Calculated properties

As₄CdSi₂Zn [I4̄], (100) biaxial strain, ε = +1% / PBE0 / volume: 23 A^3/atom
GaSr [C2/m] / WC / volume: 33 A^3/atom